{"compound": "Ba2PdUS5", "space_group": "No. 36", "method": "r2SCAN+rVV10", "PDOS(E_F) of barium 5d orbitals per eV per atom of Ba": 0.060, "PDOS(E_F) of palladium 4d orbitals per eV per atom of Pd": 0.88, "PDOS(E_F) of uranium 6d orbitals per eV per atom of U": 0.15, "PDOS(E_F) of uranium 5f orbitals per eV per atom of U": 1.46, "PDOS(E_F) of sulfur 3p orbitals per eV per atom of S": 0.24}